DFT results

Within r²SCAN+D4+SOC, a neutral Hg interstitial in Cd4HgS2Se3 [P1] (30-atom cell, from the pure elements) (remark: doubtful: it includes the strain energy of another functional's geometry) is found to have a defect formation energy of 1.98 eV.